Calculated properties

According to r2SCAN+rVV10, wurtzite-structure AlN with 33.3% of its cation sites occupied by Sc ((0001) film at -3% biaxial strain, one quasi-random Al32Sc16N48 cell) (remark: this method missed its lab check) has an optical permittivity perpendicular to c of 4.95 and an optical permittivity along c of 5.15.

At the DFT-PBEsol level, wurtzite AlN with 16.7% Zn and 16.7% Hf on the cation sublattice ((0001) film at -3% biaxial strain, one quasi-random Al32Zn8Hf8N48 cell) (remark: the same calculation in r2SCAN+rVV10 missed its lab check) shows an optical permittivity perpendicular to c of 5.56 and an optical permittivity along c of 5.84.

According to DFT (LDA), wurtzite AlN with 8.33% Zn and 8.33% Ge on the cation sublattice (stress-free, one quasi-random Al40Zn4Ge4N48 cell) (remark: the same calculation in r2SCAN+rVV10 missed its lab check) has an optical permittivity perpendicular to c of 4.71 and an optical permittivity along c of 4.96.

According to DFT (LDA), wurtzite AlN with Lu on 41.7% of the cation sites (stress-free, one quasi-random Al28Lu20N48 cell) (remark: the same calculation in r2SCAN+rVV10 missed its lab check) has an optical permittivity perpendicular to c of 5.63 and an optical permittivity along c of 5.86.